First-principles data

formula & symmetry & system & experimental value & theory & result \\
\hline
CuGeAsS & Pmm2 & - & - & r2SCAN & magnetic moment 0.0 μB/atom \\
wurtz-stannite HgCu$_{2}$SiSe$_{4}$(230) & - & - & - & r2SCAN & surface energy 0.3 J/m2 \\
WAg8Ge7Si8P24 & Cm & - & - & r2SCAN & formation energy -0.1 eV/atom \\
Li5Cu2Si2 & P-3m1 & - & - & r2SCAN & formation energy -0.3 eV/atom \\
CuBaAs$_{2}$O$_{7}$ & P2$_{1}$/c & - & - & r2SCAN & volume 15 Å³/atom \\
Ni$_{3}$Sc$_{2}$Ge$_{5}$(041) & Cmc2$_{1}$ & nonmagnetic calculation & - & r2SCAN & surface energy 1.1 J/m2 \\
Ta$_{5}$Ge$_{3}$(101) & I4/mcm & - & - & the study of adsorption in BEEF-vdW (on RPBE's structures) & spread of the adsorption energy of H over BEEF-vdW's ensemble 0.07 eV \\
ordered In$_{0.5}$Al$_{0.5}$Sb & P$\bar{4}$m2 & - & - & r²SCAN+rVV10 & static permittivity that screens a point charge 13.7 \\
GaCd$_{2}$AgSe$_{4}$ & Cm & - & - & r²SCAN+rVV10 & bulk modulus 51 GPa \\
Zr$_{4}$C$_{3}$ & C2/m & - & - & r2SCAN & bulk modulus 176 GPa \\
K$_{2}$SnSe$_{2}$O$_{8}$ & R$\bar{3}$m & - & - & HSE06 & calculated band gap 4.4 eV \\
Co$_{2}$UEr$_{2}$ & C2/c & - & - & r2SCAN & volume 20 Å³/atom \\
Hf6C & P-31m & (10-10) surface & - & r2SCAN & surface energy 1.8 J/m2 \\
wurtzite silicon carbide & - & - & SiC (phase not stated): formation enthalpy = -15 kcal/mol (298 K) & r²SCAN+rVV10 & formation energy -0.3 eV/atom \\
Rb2Sb4S7 & P21/c & - & - & r2SCAN & magnetic moment 0.0 μB/atom \\
Ni$_{2}$FeCa$_{4}$C$_{5}$ & C2/m & - & - & r²SCAN+rVV10 & magnetic moment 0.0 μB/atom \\